| Formula | System | Method | Remark | Metastable transition level ε(-/2-) measured from the VBM [eV] | Metastable transition level ε(-/2-) measured down from the CBM [eV] | Metastable transition level ε(2-/3-) measured from the VBM [eV] | Metastable transition level ε(2-/3-) measured down from the CBM [eV] | Metastable transition level ε(3-/4-) measured from the VBM [eV] | Metastable transition level ε(3-/4-) measured down from the CBM [eV] |
|---|---|---|---|---|---|---|---|---|---|
| rhombohedral perovskite lanthanum aluminate | (Sr_La–V_Al) defect complex | HSE | a level of Sr_La–v_Al may be missing | 1.47 | 4.00 | 1.37 | 4.10 | 1.07 | 4.39 |